Calculated properties

Sc3SnSe2 [Immm] | r2SCAN meta-GGA | Se 4p orbital occupancy per atom 4.8 | centre of gravity of the occupied Se 4p states with respect to the Fermi energy -4.91 eV
Ba-Ga-Al compound BaGa2Al [No. 62] | r2SCAN meta-GGA | Ba 5p orbital occupancy per atom 5.9 | centre of gravity of the occupied Ba 5p states with respect to the Fermi energy -13.55 eV | Ga 4s orbital occupancy per atom 1.2 | centre of gravity of the occupied Ga 4s states with respect to the Fermi energy -6.26 eV | Ga 4p orbital occupancy per atom 2.5 | centre of gravity of the occupied Ga 4p states with respect to the Fermi energy -2.49 eV
C4H12N18O4Zn [No. 14] | r²SCAN+rVV10 | Zn 3d orbital occupancy per atom 10 | centre of gravity of the occupied Zn 3d states with respect to the top of the valence band -4.33 eV | C 2p orbital occupancy per atom 1.8 | centre of gravity of the occupied C 2p states with respect to the top of the valence band -6.13 eV | O 2p orbital occupancy per atom 5.1 | centre of gravity of the occupied O 2p states with respect to the top of the valence band -4.06 eV
YScAu4Ga2 [R-3m] | r2SCAN meta-GGA | Ga 4s orbital occupancy per atom 1.4 | centre of gravity of the occupied Ga 4s states with respect to the Fermi energy -6.54 eV | Ga 4p orbital occupancy per atom 2.6 | centre of gravity of the occupied Ga 4p states with respect to the Fermi energy -3.39 eV
CaRh2Zn4 [P42/mnm] | r2SCAN meta-GGA | Rh 4d orbital occupancy per atom 9.0 | centre of gravity of the occupied Rh 4d states with respect to the Fermi energy -1.98 eV | Zn 3d orbital occupancy per atom 10 | centre of gravity of the occupied Zn 3d states with respect to the Fermi energy -7.29 eV
copper plutonium sulfide Cu2PuS3 [No. 11] | r²SCAN+rVV10 | Cu 3d orbital occupancy per atom 9.7 | centre of gravity of the occupied Cu 3d states with respect to the Fermi energy -2.44 eV | Pu 6d orbital occupancy per atom 2.5 | Pu 5f orbital occupancy per atom 5.2 | centre of gravity of the occupied Pu 5f states with respect to the Fermi energy -1.56 eV | S 3p orbital occupancy per atom 4.6
C4H8F4O2Te [No. 15] | r²SCAN+rVV10 | C 2p orbital occupancy per atom 2.7 | centre of gravity of the occupied C 2p states with respect to the top of the valence band -5.20 eV | H 1s orbital occupancy per atom 0.7 | centre of gravity of the occupied H 1s states with respect to the top of the valence band -5.09 eV | O 2p orbital occupancy per atom 4.5 | centre of gravity of the occupied O 2p states with respect to the top of the valence band -4.02 eV
actinium iron thorium nitride AcFeTh2N5 [No. 140] | r2SCAN meta-GGA | Fe 3d orbital occupancy per atom 6.0 | centre of gravity of the occupied Fe 3d states with respect to the Fermi energy -4.37 eV | Ac 6d orbital occupancy per atom 1.3 | centre of gravity of the occupied Ac 6d states with respect to the Fermi energy -3.21 eV | Ac 5f orbital occupancy per atom 0.4 | centre of gravity of the occupied Ac 5f states with respect to the Fermi energy -2.68 eV